Calculated properties

| crystal | space group | method | V/N [A^3/atom] |
|---|---|---|---|
| PdNi$_{5}$Te$_{8}$ (palladium nickel telluride) | #216 | MACE-MPA-0 (machine-learned potential) | 22.6 |